V3BiSr2O11 (P-1), Pb at the Bi position, in the growth that favours it most
functional: r²SCAN with HSE06 band edges
formation energy (EF = Eg/2): 0.42 eV

BaSi2O2N2 (Pbcn), K at the Ba position, in the growth that favours it most
functional: r²SCAN with HSE06 band edges
remark: further charges may be stable
formation energy (EF = Eg/2): 0.67 eV